cubic AgAs2 (Pa-3) was studied in r2SCAN (remark: doubtful: it includes the strain energy of another functional's geometry), where its total energy with respect to the Pnnm structure equals 48.61 meV per atom. InS (Pnnm) (started as P21/c) was studied in PBEsol, where its total energy with respect to the Pnnm structure equals 0.00 meV per atom. tetragonal Ge2Pt (I4/mmm) was studied in PET-OMat-S (machine-learned potential), where its total energy with respect to the Pnnm structure equals 340.8 meV per atom. pyrite CuS2 (started as Pbca) was studied in SevenNet-l3i5 (machine-learned potential) (remark: doubtful: it includes the strain energy of another functional's geometry), where its total energy with respect to the Pnnm structure equals -5.29 meV per atom. Within SevenNet-0 (machine-learned potential), pyrite-type FeTe2 (remark: doubtful: it includes the strain energy of another functional's geometry) is found to have a total energy with respect to the Pnnm structure of 28.18 meV per atom. Within r2SCAN, cubic MnS2 (Fd-3m) (remark: doubtful: it includes the strain energy of another functional's geometry) is found to have a total energy with respect to the Pnnm structure of -199.9 meV per atom. Within TPSS, rutile-type Br2Ca (P4_2/mnm) (remark: doubtful: it includes the strain energy of another functional's geometry) is found to have a total energy with respect to the Pnnm structure of -3.08 meV per atom. Within r2SCAN, InSe (Pnnm) (started as P21/c) (remark: doubtful: it includes the strain energy of another functional's geometry) is found to have a total energy with respect to the Pnnm structure of -0.14 meV per atom. Within PBE, fluorite-type SrCl2 (Fm-3m) (started as fluorite) (remark: doubtful: it includes the strain energy of another functional's geometry) is found to have a total energy with respect to the Pnnm structure of -19.34 meV per atom.